Calculated properties

compound & case & method & remark & result \\
\hline
non-crystalline Ga$_2$O$_3$ & Ga atom (bonded to 5 O; 3.89 Å from the defect) at interstitial H (charge -1; as H on metal; nearest metals Ga at 1.5 Å, Ga at 2.5 Å, Ga at 2.8 Å, Ga at 3.2 Å and Ga at 3.4 Å) & LAK on r2SCAN geometries & such values missed their lab check; a learned potential made the glass; usually not the lowest form at this charge & ⁷¹Ga C_Q -22.4 MHz \\
amorphous Ga-Zn-O with Ga:Zn = 2:1 & Ga atom (bonded to 4 O; 1.90 Å from the defect) at an O vacancy (charge +2; the missing O was bonded to 2 Ga and 1 Zn; nearest metals Ga at 1.9 Å, Ga at 2.1 Å, Zn at 2.5 Å, Ga at 3.4 Å and Ga at 3.5 Å) & LAK on r2SCAN geometries & such values missed their lab check; a learned potential made the glass & ⁷¹Ga C_Q 17.0 MHz \\
amorphous In-Ga-O with In:Ga = 1:5 & Ga atom (bonded to 4 O; 2.33 Å from the defect) at interstitial H (charge -1; as a hydroxyl; nearest metals Ga at 2.2 Å, Ga at 2.3 Å, Ga at 2.3 Å, Ga at 2.6 Å and Ga at 2.7 Å) & r²SCAN & such values missed their lab check; a learned potential made the glass; metals trap two of the electrons, and in HSE06 such forms are almost never as stable as charge +1; includes a lasting rearrangement of the glass & ⁷¹Ga C_Q -16.9 MHz; EFG asymmetry parameter η 0.81 \\
amorphous In-Ga-Zn-O (In:Ga:Zn = 3:2:1) & Ga atom (bonded to 4 O; 3.72 Å from the defect) at an O vacancy holding one H (charge -1; as H on metal; the missing O was bonded to 1 In, 1 Ga and 2 Zn; nearest metals Ga at 1.8 Å, Zn at 2.1 Å, In at 2.4 Å, Zn at 2.7 Å and Ga at 3.2 Å) & r²SCAN & such values missed their lab check; a learned potential made the glass; it may ionize in a larger cell; metals trap two of the electrons, and in HSE06 such forms are almost never as stable as charge +1 & ⁷¹Ga C_Q 14.3 MHz; EFG asymmetry parameter η 0.69 \\
amorphous In-Ga-O with In:Ga = 2:1 & Ga atom (bonded to 4 O; 2.82 Å from the defect) at interstitial H (charge -1; as a hydroxyl; nearest metals In at 2.5 Å, In at 2.6 Å, In at 2.7 Å, Ga at 2.8 Å and Ga at 3.1 Å) & r²SCAN & such values missed their lab check; a learned potential made the glass; metals trap two of the electrons, and in HSE06 such forms are almost never as stable as charge +1; includes a lasting rearrangement of the glass; the sign means little, as η is near 1 & ⁷¹Ga C_Q 17.8 MHz; EFG asymmetry parameter η 0.98 \\
amorphous Ga-Zn oxide (Ga:Zn = 1:2) & Ga atom (bonded to 4 O at 1.80 to 1.91 Å), defect-free, quenched sample 7 & HSE06 on r2SCAN geometries & such values missed their lab check; a learned potential made the glass & ⁷¹Ga C_Q 18.4 MHz \\
amorphous Ga-Zn-O with Ga:Zn = 5:1 & Ga atom (bonded to 4 O; to 5 O without the defect; 2.34 Å from the defect) at an O vacancy with one H 2.8 Å away (charge -1; as H on metal; the missing O was bonded to 3 Ga; the metals nearest to the vacant site are Ga at 1.5 Å, Ga at 1.6 Å, Ga at 2.3 Å, Ga at 2.9 Å and Ga at 3.1 Å) & HSE06 on r2SCAN geometries & such values missed their lab check; a learned potential made the glass; metals trap two of the electrons & ⁷¹Ga C_Q 24.8 MHz \\
amorphous In-Ga-Zn-O (In:Ga:Zn = 5:1:3) & Ga atom (bonded to 6 O at 1.88 to 2.22 Å), no defects, quench #6 & r²SCAN & such values missed their lab check; a learned potential made the glass & ⁷¹Ga C_Q 20.5 MHz; EFG asymmetry parameter η 0.10 \\
amorphous In-Ga-Zn-O (In:Ga:Zn = 2:3:1) & Ga atom (bonded to 4 O; to 5 O without the defect; 2.63 Å from the defect) at an O vacancy with one H 2.9 Å away (charge -1; as H on metal; the missing O was bonded to 2 In and 2 Ga; the metals nearest to the vacant site are Zn at 0.9 Å, In at 2.2 Å, In at 2.4 Å, Ga at 2.6 Å and Zn at 3.4 Å) & r²SCAN & such values missed their lab check; a learned potential made the glass; metals trap two of the electrons, and in HSE06 such forms are almost never as stable as charge +1 & ⁷¹Ga C_Q 21.3 MHz; EFG asymmetry parameter η 0.53 \\
amorphous In-Ga oxide (In:Ga = 1:2) & Ga atom (bonded to 5 O; 3.76 Å from the defect) at interstitial H (charge -1; as a hydroxyl; nearest metals Ga at 2.4 Å, Ga at 2.5 Å, Ga at 2.5 Å, In at 2.9 Å and Ga at 3.2 Å) & HSE06 on r2SCAN geometries & such values missed their lab check; a learned potential made the glass; metals trap two of the electrons, and in HSE06 such forms are almost never as stable as charge +1 & ⁷¹Ga C_Q -12.1 MHz \\
amorphous Ga-Zn-O with Ga:Zn = 1:1 & Ga atom (bonded to 4 O; 3.91 Å from the defect) at interstitial H (charge -1; as H on metal; nearest metals Zn at 1.6 Å, Ga at 2.1 Å, Ga at 2.4 Å, Zn at 3.0 Å and Zn at 3.1 Å) & HSE06 on r2SCAN geometries & such values missed their lab check; a learned potential made the glass; usually not the lowest form at this charge; the sign means little, as η is near 1 & ⁷¹Ga C_Q 10.3 MHz \\
amorphous In-Ga-Zn oxide (In:Ga:Zn = 1:4:1) & Ga atom (bonded to 4 O; 3.43 Å from the defect) at interstitial H (charge -1; as H on metal; nearest metals Zn at 1.6 Å, Ga at 1.8 Å, Ga at 2.4 Å, Ga at 2.8 Å and Ga at 2.9 Å) & HSE06 on r2SCAN geometries & such values missed their lab check; a learned potential made the glass; usually not the lowest form at this charge; includes a lasting rearrangement of the glass & ⁷¹Ga C_Q 20.2 MHz \\